First-principles data

crystal  symmetry  case  functional  calculated band gap [eV]  experimental value
orthorhombic Pb3SSe2(001) surface  #71  t_film = 6.5 Å  r²SCAN  0.0  -
orthorhombic BaSrHfZrO6  #47  -  r²SCAN+D3(BJ)-ATM  4.0  -
tetragonal W2MoSi6  #139  -  PBEsol  0.0  -
YTaO4  P21  -  r²SCAN  3.6  YTaO4 (phase not stated): optical gap 5.1 eV (undoped, absorption and luminescence spectra)